First-principles data

- Mn4Cu3NaO12(310) surface [No. 204]: r2SCAN meta-GGA surface energy 1.43 J/m2
- Sr3Au2Zn3 [Cmcm]: r2SCAN+rVV10 density 6.78 g/cm³, energy above competing phases 28 meV/atom, cohesive energy 2.80 eV/atom, states at Fermi level 0.63 per eV per atom
- PbPd5RhMg5(001) surface [No. 123]: RPBE adsorption energy of H by RPBE 0.10 eV
- OsSi2 [No. 12]: r2SCAN meta-GGA bulk modulus 219 GPa